DFT results

PBEsol on r2SCAN+rVV10 geometries gives anatase-structured TiO₂–HfO₂ ordered as a (001) superlattice (superlattice of 5 and 1 alternating cation planes, stress-free, space group C2, ideal parent anatase axes, a ≤ b) (remark: not checked against measurements) an average BEC of O along a of -3.16 e, a site-averaged b-axis Born effective charge of oxygen of -3.16 e and a mean Z*cc(O) of -2.76 e.